compound & symmetry & method & near-Fermi-level density of states (DOS, window half-width ≈ 0.4 eV) [states/eV per atom] \\
\hline
orthorhombic In$_2$CdAg$_3$Pd$_3$Pt$_3$ & Cmm2 & WC & 0.284 \\